crystal, symmetry, case, functional, remark, result
C, Fd-3m, "Ge on C's site next to N on C's site, charge 0, spin 1/2, about Cs symmetry, nucleus: C with 4 C at 1.53 to 1.55 Å, 2.34 Å from the atom with the most spin, mean of 2 alike", DD-PBE0 on HSE06 geometries, -, carbon-13 contact hyperfine coupling 40.2 MHz; axial component b of the carbon-13 hyperfine tensor (A∥ = a + 2b) 3.32 MHz; site spin magnetisation (Voronoi-cell integration) 0.032 electrons
4H-SiC, -, "rhodium interstitial defect (Rh_{i}), 4H polytype, charge +2, spin 1/2, about Cs symmetry, nucleus: C with 4 Si at 1.86 to 2.01 Å and 1 Rh at 2.22 Å, 2.22 Å from the atom with the most spin", PBEsol on HSE06 geometries, -, carbon-13 contact hyperfine coupling 37.8 MHz; axial component b of the carbon-13 hyperfine tensor (A∥ = a + 2b) 6.75 MHz; site spin magnetisation (Voronoi-cell integration) 0.072 electrons
sinoite (Si2N2O), -, "carbon-on-nitrogen substitution paired with a carbon-on-nitrogen substitution (CN–CN), charge -1, spin 1/2, about C1 symmetry, nucleus: C with 3 Si at 1.78 to 1.80 Å, part of the defect and with the most spin", DD-PBE0 on HSE06 geometries, -, carbon-13 contact hyperfine coupling 48.7 MHz; axial component b of the carbon-13 hyperfine tensor (A∥ = a + 2b) 59.1 MHz; site spin magnetisation (Voronoi-cell integration) 0.684 electrons
α-quartz SiO2, -, "sulfur-on-oxygen substitution paired with a carbon-on-silicon substitution (SO–CSi), charge -1, spin 1/2, about C1 symmetry, nucleus: C with 3 O at 1.33 to 1.36 Å, part of the defect and with the most spin", r2SCAN on HSE06 geometries, "a lower, rearranged state exists; in a test radical the isotropic part was over 25% off the all-electron value", carbon-13 contact hyperfine coupling 507 MHz; axial component b of the carbon-13 hyperfine tensor (A∥ = a + 2b) 71.5 MHz
alpha-Al2O3, R-3c, "C on O's site next to C on O's site, charge -1, spin 1/2, about C1 symmetry, nucleus: C with 1 C at 1.59 Å and 3 Al at 1.94 to 1.99 Å, part of the defect and with the most spin", r2SCAN on HSE06 geometries, in a test radical the isotropic part was over 25% off the all-electron value, carbon-13 contact hyperfine coupling 92.4 MHz; axial component b of the carbon-13 hyperfine tensor (A∥ = a + 2b) 51.9 MHz